Simulation summary

IrAl₂ (Cmcm) | DFT-r2SCAN | Ir 5d electron count per atom (filled states): 8.2 | mean energy of the filled iridium 5d states measured from the Fermi level: -3.38 eV | Al 3p electron count per atom (filled states): 2.1 | mean energy of the filled aluminum 3p states measured from the Fermi level: -4.19 eV
KNa5Te3 (Cmcm) | r2SCAN+rVV10 | K 3p electron count per atom (filled states): 6.0 | potassium 3p band centre (filled states only, valence band top at zero): -13.56 eV | Te 5s electron count per atom (filled states): 1.8 | tellurium 5s band centre (filled states only, valence band top at zero): -9.24 eV | Te 5p electron count per atom (filled states): 5.3 | tellurium 5p band centre (filled states only, valence band top at zero): -0.75 eV
RbNiRhF6 (P312) | r2SCAN+U | Rb 4p electron count per atom (filled states): 6.0 | rubidium 4p band centre (filled states only, valence band top at zero): -8.83 eV | Ni 3d electron count per atom (filled states): 8.1 | nickel 3d band centre (filled states only, valence band top at zero): -2.85 eV | Rh 4d electron count per atom (filled states): 7.1 | rhodium 4d band centre (filled states only, valence band top at zero): -1.71 eV
FeCu₂ (I4/mmm) | DFT-r2SCAN | Fe 3d electron count per atom (filled states): 6.7 | mean energy of the filled iron 3d states measured from the Fermi level: -2.86 eV | Cu 3d electron count per atom (filled states): 9.8 | mean energy of the filled copper 3d states measured from the Fermi level: -3.17 eV
NdNiSn (Pnma) | DFT-r2SCAN | Nd 5d electron count per atom (filled states): 2.3 | mean energy of the filled neodymium 5d states measured from the Fermi level: -2.11 eV | Ni 3d electron count per atom (filled states): 8.9 | mean energy of the filled nickel 3d states measured from the Fermi level: -1.53 eV | Sn 5s electron count per atom (filled states): 1.4 | mean energy of the filled tin 5s states measured from the Fermi level: -7.61 eV
Ba6BiS2I3 (C2/m) | r2SCAN+rVV10 | S 3p electron count per atom (filled states): 5.4 | mean energy of the filled sulfur 3p states measured from the Fermi level: -4.02 eV | I 5p electron count per atom (filled states): 5.7 | mean energy of the filled iodine 5p states measured from the Fermi level: -5.50 eV
Cu3Mo2O10 (P21/c) | DFT-r2SCAN | Cu 3d electron count per atom (filled states): 9.0 | copper 3d band centre (filled states only, valence band top at zero): -2.79 eV | Mo 4d electron count per atom (filled states): 3.4 | molybdenum 4d band centre (filled states only, valence band top at zero): -4.69 eV | O 2p electron count per atom (filled states): 4.8 | oxygen 2p band centre (filled states only, valence band top at zero): -3.31 eV
KCdSbSe₃ (P2₁/m) | r2SCAN+rVV10 | Sb 5p electron count per atom (filled states): 2.4 | Se 4p electron count per atom (filled states): 4.8 | selenium 4p band centre (filled states only, valence band top at zero): -1.91 eV
Nb2PdTe5 (C2/m) | r2SCAN+rVV10 | Te 5p electron count per atom (filled states): 4.1 | mean energy of the filled tellurium 5p states measured from the Fermi level: -3.13 eV
Sr₂Pt₄In₃Sb (P-4m2) | DFT-r2SCAN | Sb 5s electron count per atom (filled states): 1.6 | mean energy of the filled antimony 5s states measured from the Fermi level: -9.99 eV | Sb 5p electron count per atom (filled states): 3.5 | mean energy of the filled antimony 5p states measured from the Fermi level: -3.74 eV
Rb2Ag2USe4 (C2/m) | r2SCAN+rVV10 | Rb 4p electron count per atom (filled states): 6.0 | rubidium 4p band centre (filled states only, valence band top at zero): -11.50 eV | Ag 4d electron count per atom (filled states): 9.8 | silver 4d band centre (filled states only, valence band top at zero): -4.22 eV | U 6d electron count per atom (filled states): 2.4 | U 5f electron count per atom (filled states): 2.9
LaYPt₂Ga₂ (P-3m1) | DFT-r2SCAN | La 5d electron count per atom (filled states): 2.0 | mean energy of the filled lanthanum 5d states measured from the Fermi level: -2.55 eV | La 4f electron count per atom (filled states): 0.2 | mean energy of the filled lanthanum 4f states measured from the Fermi level: -1.78 eV | Y 4d electron count per atom (filled states): 2.0 | mean energy of the filled yttrium 4d states measured from the Fermi level: -2.93 eV
Ti2VCo3 (P-3m1) | DFT-r2SCAN | Ti 3d electron count per atom (filled states): 2.9 | mean energy of the filled titanium 3d states measured from the Fermi level: -2.31 eV | V 3d electron count per atom (filled states): 4.0 | mean energy of the filled vanadium 3d states measured from the Fermi level: -1.70 eV | Co 3d electron count per atom (filled states): 7.8 | mean energy of the filled cobalt 3d states measured from the Fermi level: -2.46 eV
Cs₅In(P₂Se₆)₂ (P4₂/m) | r2SCAN+rVV10 | Se 4p electron count per atom (filled states): 4.6 | selenium 4p band centre (filled states only, valence band top at zero): -2.02 eV
La3CuGeSe7 (P63) | r2SCAN+rVV10 | La 5d electron count per atom (filled states): 1.8 | La 4f electron count per atom (filled states): 0.2 | lanthanum 4f band centre (filled states only, valence band top at zero): -1.40 eV | Cu 3d electron count per atom (filled states): 9.7 | copper 3d band centre (filled states only, valence band top at zero): -1.59 eV | Ge 4s electron count per atom (filled states): 1.3
KAg₂SbS₃ (P-1) | DFT-r2SCAN | Sb 5p electron count per atom (filled states): 2.6 | S 3p electron count per atom (filled states): 4.9 | sulfur 3p band centre (filled states only, valence band top at zero): -2.65 eV
Ba₂Ag₂In (C2/m) | DFT-r2SCAN | Ba 5p electron count per atom (filled states): 6.0 | mean energy of the filled barium 5p states measured from the Fermi level: -14.35 eV | Ag 4d electron count per atom (filled states): 9.9 | mean energy of the filled silver 4d states measured from the Fermi level: -4.91 eV | In 5s electron count per atom (filled states): 1.6 | mean energy of the filled indium 5s states measured from the Fermi level: -5.17 eV
Ba₃Mn₂PtO₉ (R-3m) | r2SCAN+U | O 2p electron count per atom (filled states): 5.1 | oxygen 2p band centre (filled states only, valence band top at zero): -2.67 eV
Mg3RhPd2Ga3 (P-62m) | DFT-r2SCAN | Rh 4d electron count per atom (filled states): 8.5 | mean energy of the filled rhodium 4d states measured from the Fermi level: -2.73 eV | Pd 4d electron count per atom (filled states): 9.5 | mean energy of the filled palladium 4d states measured from the Fermi level: -3.34 eV | Ga 4s electron count per atom (filled states): 1.3 | mean energy of the filled gallium 4s states measured from the Fermi level: -6.53 eV
V₂Mn₁₂P₇ (P-6) | DFT-r2SCAN | V 3d electron count per atom (filled states): 3.9 | mean energy of the filled vanadium 3d states measured from the Fermi level: -1.79 eV | Mn 3d electron count per atom (filled states): 5.8 | mean energy of the filled manganese 3d states measured from the Fermi level: -2.75 eV | P 3p electron count per atom (filled states): 3.9 | mean energy of the filled phosphorus 3p states measured from the Fermi level: -5.32 eV
La4ScPd15 (P4/mmm) | DFT-r2SCAN | Pd 4d electron count per atom (filled states): 9.3 | mean energy of the filled palladium 4d states measured from the Fermi level: -2.69 eV
RbCmO₂ (R-3m) | DFT-r2SCAN | O 2p electron count per atom (filled states): 5.0 | oxygen 2p band centre (filled states only, valence band top at zero): -2.51 eV
Cs₂CuAuF₈ (Immm) | r2SCAN+U | F 2p electron count per atom (filled states): 5.6 | fluorine 2p band centre (filled states only, valence band top at zero): -2.28 eV
SrMg2Zn2 (C2/m) | DFT-r2SCAN | Zn 3d electron count per atom (filled states): 10 | mean energy of the filled zinc 3d states measured from the Fermi level: -7.44 eV
BaAu (Pm-3m) | DFT-r2SCAN | Ba 5p electron count per atom (filled states): 6.0 | mean energy of the filled barium 5p states measured from the Fermi level: -14.36 eV | Au 5d electron count per atom (filled states): 9.9 | mean energy of the filled gold 5d states measured from the Fermi level: -4.58 eV
Mg₂InSn₃ (Cmmm) | DFT-r2SCAN | Sn 5p electron count per atom (filled states): 2.9 | mean energy of the filled tin 5p states measured from the Fermi level: -3.03 eV
Rb₂GaAlTe₄ (Fddd) | r2SCAN+rVV10 | Te 5s electron count per atom (filled states): 1.7 | tellurium 5s band centre (filled states only, valence band top at zero): -10.32 eV | Te 5p electron count per atom (filled states): 4.6 | tellurium 5p band centre (filled states only, valence band top at zero): -1.74 eV
MgNi15Sn4 (P4/mmm) | DFT-r2SCAN | Ni 3d electron count per atom (filled states): 8.9 | mean energy of the filled nickel 3d states measured from the Fermi level: -1.77 eV | Sn 5s electron count per atom (filled states): 1.5 | mean energy of the filled tin 5s states measured from the Fermi level: -8.50 eV | Sn 5p electron count per atom (filled states): 3.0 | mean energy of the filled tin 5p states measured from the Fermi level: -4.54 eV
Fr3Pt2O4 (Cmcm) | DFT-r2SCAN | Pt 5d electron count per atom (filled states): 8.2 | platinum 5d band centre (filled states only, valence band top at zero): -2.78 eV | O 2p electron count per atom (filled states): 5.0 | oxygen 2p band centre (filled states only, valence band top at zero): -3.68 eV
ZrTi2Ni4As4 (Pm) | DFT-r2SCAN | As 4s electron count per atom (filled states): 1.6 | mean energy of the filled arsenic 4s states measured from the Fermi level: -12.29 eV | As 4p electron count per atom (filled states): 3.9 | mean energy of the filled arsenic 4p states measured from the Fermi level: -4.50 eV
SrMnN₂ (Cmce) | DFT-r2SCAN | Mn 3d electron count per atom (filled states): 5.2 | manganese 3d band centre (filled states only, valence band top at zero): -3.72 eV | N 2p electron count per atom (filled states): 4.3 | nitrogen 2p band centre (filled states only, valence band top at zero): -4.10 eV
SrCu₂Al (P6₃/mmc) | DFT-r2SCAN | Cu 3d electron count per atom (filled states): 9.8 | mean energy of the filled copper 3d states measured from the Fermi level: -3.27 eV | Al 3p electron count per atom (filled states): 3.1 | mean energy of the filled aluminum 3p states measured from the Fermi level: -2.40 eV